{"compound": "Si(100)-(2×1), with one Br on each dimer atom", "system": "one impact of a neutral 25 eV Ar atom, incident along the normal, aimed at a point 0.1 Å from the middle of the widest gap between the top atoms, on a line that passes 1.90 Å from Si 1.2 Å below the top and 0.15 Å from Si 2.5 Å below the top, slab at 0 K, at the moment of the greatest force on the projectile", "method": "r2SCAN molecular dynamics", "remark": "the slab is thin for this impact; one trajectory, not a mean", "projectile depth d below the host's uppermost atom (d < 0 above it) [angstrom]": 1.15}